Calculated properties

When C26H24CuN6O6 [P-1, no. 2] is calculated with r2SCAN+rVV10, the mean atoms-in-molecules (AIM) basin volume for N is 15.1 Å3, the mean atoms-in-molecules (AIM) basin volume for H is 6.0 Å3, the mean atoms-in-molecules (AIM) basin volume for Cu is 11.0 Å3, the mean atoms-in-molecules (AIM) basin volume for C is 9.4 Å3 and the mean atoms-in-molecules (AIM) basin volume for O is 17.2 Å3. When NaZnSbSe3 [P21/m] is calculated with r2SCAN+rVV10, the mean atoms-in-molecules (AIM) basin volume for Na is 10.2 Å3, the mean atoms-in-molecules (AIM) basin volume for Zn is 14.2 Å3, the mean atoms-in-molecules (AIM) basin volume for Sb is 23.9 Å3 and the mean atoms-in-molecules (AIM) basin volume for Se is 34.9 Å3. When Ca4InGe3 [Pmm2, no. 25] is calculated with r²SCAN, the mean atoms-in-molecules (AIM) basin volume for Ca is 15.6 Å3, the mean atoms-in-molecules (AIM) basin volume for In is 39.1 Å3 and the mean atoms-in-molecules (AIM) basin volume for Ge is 36.3 Å3. When C7H11NO4S [P-1, no. 2] is calculated with r2SCAN+rVV10, the mean atoms-in-molecules (AIM) basin volume for C is 10.4 Å3, the mean atoms-in-molecules (AIM) basin volume for H is 4.4 Å3, the mean atoms-in-molecules (AIM) basin volume for O is 17.3 Å3, the mean atoms-in-molecules (AIM) basin volume for N is 12.8 Å3 and the mean atoms-in-molecules (AIM) basin volume for S is 5.0 Å3. We ran r2SCAN+rVV10 on Sn3GeTe4 [R3m] and found that its mean atoms-in-molecules (AIM) basin volume for Sn is 25.7 Å3, its mean atoms-in-molecules (AIM) basin volume for Ge is 23.5 Å3 and its mean atoms-in-molecules (AIM) basin volume for Te is 37.2 Å3. We ran r²SCAN on YPdZnGa2 [I-4m2, no. 119] and found that its mean atoms-in-molecules (AIM) basin volume for Y is 16.4 Å3, its mean atoms-in-molecules (AIM) basin volume for Pd is 21.4 Å3, its mean atoms-in-molecules (AIM) basin volume for Zn is 15.7 Å3 and its mean atoms-in-molecules (AIM) basin volume for Ga is 18.4 Å3. We ran r2SCAN+rVV10 on LaPt4Bi12 [Im-3] and found that its mean atoms-in-molecules (AIM) basin volume for La is 26.9 Å3, its mean atoms-in-molecules (AIM) basin volume for Pt is 24.2 Å3 and its mean atoms-in-molecules (AIM) basin volume for Bi is 30.4 Å3. When SrPt2Si2 [P4/nmm, no. 129] is calculated with r²SCAN, the mean atoms-in-molecules (AIM) basin volume for Sr is 16.6 Å3, the mean atoms-in-molecules (AIM) basin volume for Pt is 24.3 Å3 and the mean atoms-in-molecules (AIM) basin volume for Si is 13.2 Å3. When Sr2Pt4AuAs3 [P-4m2] is calculated with r²SCAN, the mean atoms-in-molecules (AIM) basin volume for Sr is 17.8 Å3, the mean atoms-in-molecules (AIM) basin volume for Pt is 22.9 Å3, the mean atoms-in-molecules (AIM) basin volume for Au is 21.1 Å3 and the mean atoms-in-molecules (AIM) basin volume for As is 18.5 Å3. We ran r2SCAN+rVV10 on C11H21O2P [P-1, no. 2] and found that its mean atoms-in-molecules (AIM) basin volume for C is 9.0 Å3, its mean atoms-in-molecules (AIM) basin volume for H is 6.7 Å3, its mean atoms-in-molecules (AIM) basin volume for P is 6.4 Å3 and its mean atoms-in-molecules (AIM) basin volume for O is 17.6 Å3. We ran r²SCAN on Zr4TiCu [P4/mmm, no. 123] and found that its mean atoms-in-molecules (AIM) basin volume for Zr is 21.0 Å3, its mean atoms-in-molecules (AIM) basin volume for Ti is 19.3 Å3 and its mean atoms-in-molecules (AIM) basin volume for Cu is 19.8 Å3. When Cs2Cu3VF12 [Cm, no. 8] is calculated with r2SCAN+U, the mean atoms-in-molecules (AIM) basin volume for Cs is 37.9 Å3, the mean atoms-in-molecules (AIM) basin volume for Cu is 9.0 Å3, the mean atoms-in-molecules (AIM) basin volume for V is 6.4 Å3 and the mean atoms-in-molecules (AIM) basin volume for F is 14.5 Å3. We ran r2SCAN+rVV10 on C16H14FeN6S4 [P-1, no. 2] and found that its mean atoms-in-molecules (AIM) basin volume for Fe is 9.9 Å3, its mean atoms-in-molecules (AIM) basin volume for C is 10.6 Å3, its mean atoms-in-molecules (AIM) basin volume for N is 16.5 Å3, its mean atoms-in-molecules (AIM) basin volume for H is 5.5 Å3 and its mean atoms-in-molecules (AIM) basin volume for S is 30.8 Å3. We ran r2SCAN+U on CuAu2F12 [C2/c, no. 15] and found that its mean atoms-in-molecules (AIM) basin volume for Cu is 8.8 Å3, its mean atoms-in-molecules (AIM) basin volume for Au is 11.3 Å3 and its mean atoms-in-molecules (AIM) basin volume for F is 13.5 Å3. When Li4Mn3Fe(BO3)4 [P1, no. 1] is calculated with r2SCAN+U, the mean atoms-in-molecules (AIM) basin volume for Li is 3.0 Å3, the mean atoms-in-molecules (AIM) basin volume for Mn is 10.9 Å3, the mean atoms-in-molecules (AIM) basin volume for Fe is 10.7 Å3, the mean atoms-in-molecules (AIM) basin volume for B is 1.5 Å3 and the mean atoms-in-molecules (AIM) basin volume for O is 14.8 Å3. When KCu3O2(AsO4)2 [C2/m, no. 12] is calculated with r²SCAN, the mean atoms-in-molecules (AIM) basin volume for K is 20.4 Å3, the mean atoms-in-molecules (AIM) basin volume for Cu is 8.6 Å3, the mean atoms-in-molecules (AIM) basin volume for As is 8.2 Å3 and the mean atoms-in-molecules (AIM) basin volume for O is 14.7 Å3. When BaLaAgS3 [C2/m, no. 12] is calculated with r2SCAN+rVV10, the mean atoms-in-molecules (AIM) basin volume for Ag is 22.1 Å3, the mean atoms-in-molecules (AIM) basin volume for Ba is 26.4 Å3, the mean atoms-in-molecules (AIM) basin volume for La is 20.7 Å3 and the mean atoms-in-molecules (AIM) basin volume for S is 29.5 Å3. We ran r²SCAN on MoCrRh2 [I4/mmm] and found that its mean atoms-in-molecules (AIM) basin volume for Mo is 13.7 Å3, its mean atoms-in-molecules (AIM) basin volume for Cr is 10.2 Å3 and its mean atoms-in-molecules (AIM) basin volume for Rh is 15.9 Å3. We ran r²SCAN on AgGa3Al6 [Cmc21, no. 36] and found that its mean atoms-in-molecules (AIM) basin volume for Ag is 24.4 Å3, its mean atoms-in-molecules (AIM) basin volume for Ga is 22.0 Å3 and its mean atoms-in-molecules (AIM) basin volume for Al is 14.3 Å3. When YGa2 [Imma, no. 74] is calculated with r²SCAN, the mean atoms-in-molecules (AIM) basin volume for Y is 16.7 Å3 and the mean atoms-in-molecules (AIM) basin volume for Ga is 21.8 Å3. We ran r²SCAN on CuVO3 [Im-3, no. 204] and found that its mean atoms-in-molecules (AIM) basin volume for Cu is 9.5 Å3, its mean atoms-in-molecules (AIM) basin volume for V is 6.5 Å3 and its mean atoms-in-molecules (AIM) basin volume for O is 10.3 Å3. When RuAgSn4 [I4/mcm, no. 140] is calculated with r²SCAN, the mean atoms-in-molecules (AIM) basin volume for Ru is 18.9 Å3, the mean atoms-in-molecules (AIM) basin volume for Ag is 19.3 Å3 and the mean atoms-in-molecules (AIM) basin volume for Sn is 22.6 Å3. When V2Ni3Pd [Pmm2, no. 25] is calculated with r²SCAN, the mean atoms-in-molecules (AIM) basin volume for V is 9.7 Å3, the mean atoms-in-molecules (AIM) basin volume for Ni is 12.1 Å3 and the mean atoms-in-molecules (AIM) basin volume for Pd is 15.9 Å3. When ordered MgAuSb0.5As0.5 [Pm, no. 6] is calculated with r²SCAN, the mean atoms-in-molecules (AIM) basin volume for Mg is 6.4 Å3, the mean atoms-in-molecules (AIM) basin volume for Au is 29.4 Å3, the mean atoms-in-molecules (AIM) basin volume for Sb is 30.3 Å3 and the mean atoms-in-molecules (AIM) basin volume for As is 26.4 Å3. We ran r2SCAN+rVV10 on C30H18F12N6P2RhS6 [C2/m, no. 12] and found that its mean atoms-in-molecules (AIM) basin volume for Rh is 13.2 Å3, its mean atoms-in-molecules (AIM) basin volume for C is 9.9 Å3, its mean atoms-in-molecules (AIM) basin volume for P is 2.2 Å3, its mean atoms-in-molecules (AIM) basin volume for N is 11.1 Å3, its mean atoms-in-molecules (AIM) basin volume for H is 5.9 Å3 and its mean atoms-in-molecules (AIM) basin volume for S is 23.9 Å3. When FeRuIrGa [F-43m, no. 216] is calculated with r²SCAN, the mean atoms-in-molecules (AIM) basin volume for Fe is 9.5 Å3, the mean atoms-in-molecules (AIM) basin volume for Ru is 15.5 Å3, the mean atoms-in-molecules (AIM) basin volume for Ir is 18.3 Å3 and the mean atoms-in-molecules (AIM) basin volume for Ga is 10.3 Å3. When MgCoCr4O8 [I-4m2, no. 119] is calculated with r2SCAN+U, the mean atoms-in-molecules (AIM) basin volume for Mg is 5.2 Å3, the mean atoms-in-molecules (AIM) basin volume for Co is 11.2 Å3, the mean atoms-in-molecules (AIM) basin volume for Cr is 7.6 Å3 and the mean atoms-in-molecules (AIM) basin volume for O is 12.3 Å3. When WRh5Zn4 [P4/mmm, no. 123] is calculated with r²SCAN, the mean atoms-in-molecules (AIM) basin volume for W is 14.0 Å3, the mean atoms-in-molecules (AIM) basin volume for Rh is 16.0 Å3 and the mean atoms-in-molecules (AIM) basin volume for Zn is 10.4 Å3. We ran r²SCAN on Rh2Zn3Ga2 [C2/m, no. 12] and found that its mean atoms-in-molecules (AIM) basin volume for Rh is 17.5 Å3, its mean atoms-in-molecules (AIM) basin volume for Zn is 12.0 Å3 and its mean atoms-in-molecules (AIM) basin volume for Ga is 12.7 Å3. When Cr2Pd9Zn [P4/mmm] is calculated with r²SCAN, the mean atoms-in-molecules (AIM) basin volume for Cr is 10.7 Å3, the mean atoms-in-molecules (AIM) basin volume for Pd is 15.9 Å3 and the mean atoms-in-molecules (AIM) basin volume for Zn is 11.2 Å3. We ran r2SCAN+U on delafossite AgCoO2 [R-3m] and found that its mean atoms-in-molecules (AIM) basin volume for Ag is 16.5 Å3, its mean atoms-in-molecules (AIM) basin volume for Co is 7.2 Å3 and its mean atoms-in-molecules (AIM) basin volume for O is 9.9 Å3. We ran r²SCAN on SrNi2Ir3 [P6/mmm, no. 191] and found that its mean atoms-in-molecules (AIM) basin volume for Sr is 15.9 Å3, its mean atoms-in-molecules (AIM) basin volume for Ni is 11.7 Å3 and its mean atoms-in-molecules (AIM) basin volume for Ir is 19.3 Å3.